At the r2SCAN level, SrNiAlSi$_2$ (space group I$\bar{4}$m2, tetragonal) shows a resistivity times mean free path along worst axis of 28.2 ×10⁻¹⁶ Ω m².
According to r2SCAN+U, Bi$_2$ZnCrO$_6$ (space group P1, triclinic) has a mean electron effective mass of 2.70 m_e.
According to r2SCAN, ScZr2Zn9 (space group R-3m) has a formation energy of -0.32 eV/atom.
According to r2SCAN+rVV10, K$_5$Eu$_3$Cl$_{12}$ (space group P$\bar{6}$2m, hexagonal) has a volume of 29.7 Å³/atom.
At the r2SCAN level, Sc$_5$Ni$_2$Cu (space group I4/mcm, tetragonal) shows a plasma frequency of 1.96 eV, a rms Fermi velocity of 1.77 ×10⁵ m/s, a resistivity times mean free path of 25.1 ×10⁻¹⁶ Ω m², a lowest plasma frequency of 1.80 eV, a highest plasma frequency of 2.24 eV and a resistivity times mean free path along best axis of 20.7 ×10⁻¹⁶ Ω m².
At the r2SCAN level, YCuOSe (space group P4/nmm, tetragonal) shows a field gradient Vzz (O) of 0.94 ×10²¹ V/m², a field gradient's asymmetry (O) of 0.00, a quadrupole coupling size (O) of 0.583 MHz, a highest NQR line (O) of 0.175 MHz, a field gradient Vzz (Se) of 2.40 ×10²¹ V/m² and a field gradient's asymmetry (Se) of 0.00.
According to r2SCAN, Ni$_3$Rh$_4$Ir$_2$ (space group C2/m, monoclinic) has an elastic constant (C44) of 170 GPa, an elastic constant (C55) of 113 GPa, an elastic constant (C66) of 167 GPa, an elastic constant (C15) of 25.8 GPa, an elastic constant (C25) of 5.7 GPa and an elastic constant (C35) of -36.2 GPa.
At the r2SCAN+rVV10 level, Rb$_3$Tl$_3$PuBr$_8$ (space group R$\bar{3}$m, rhombohedral) shows a net magnetic moment of 0.40 μB/atom.
At the r2SCAN level, Sb-121 Mossbauer data on Ba$_3$CoSb$_2$O$_9$ (space group P$\bar{3}$m1, trigonal) shows an isomer shift against InSb (Sb) of 7.53 mm/s, a quadrupole coupling (Sb) of -2.18 mm/s, a field gradient Vzz (Sb) of 4.97 ×10²¹ V/m² and a field gradient's asymmetry (Sb) of 0.05.
At the r2SCAN+rVV10 level, BaSr$_2$MgI$_8$ (space group P2/m, monoclinic) shows an energy above hull of 76 meV/atom, a cohesive energy of 3.36 eV/atom, a density of 4.22 g/cm³ and a formation energy with spin-orbit coupling of -1.709 eV/atom.
At the r2SCAN level, La$_2$YGaN (space group P4/mmm, tetragonal) shows a quadrupole coupling size (N) of 0.457 MHz and a highest NQR line (N) of 0.342 MHz.
According to r2SCAN+U+rVV10, Tl2ZnMnBr6 (space group I4) has a sizes of spin moments (with spin-orbit coupling, Mn) of 4.46 μB.
According to r2SCAN, La$_3$Ga$_5$TaO$_{14}$ (space group P321, trigonal) has a width of hyperbolic range of 0.46 eV and a mean interband ε2 from 800 to 2500 nm of 2.2.
According to r2SCAN+U shifted to the HSE06 gap, MnGaIrO6 (space group C2/c) has a refractive index at 589 nm (at 30° from c) of 2.61, a refractive index at 589 nm (along b) of 3.56 and a refractive index at 589 nm (at 34° from a) of 3.09.
According to r2SCAN+rVV10, Sr$_2$IrSbN (space group P4/mmm, tetragonal) has an interband ε2 (0.5 eV) of 23, an interband ε2 (0.75 eV) of 22, an interband ε2 (1 eV) of 10, an interband ε2 (1.25 eV) of 7.1, an interband ε2 (1.5 eV) of 6.0 and an interband ε2 (2 eV) of 5.2.
According to r2SCAN+rVV10, CaCo (space group R$\bar{3}$m, rhombohedral) has a log moment slope with log volume of 0.68 and a hydrostatic bulk modulus of 32.6 GPa.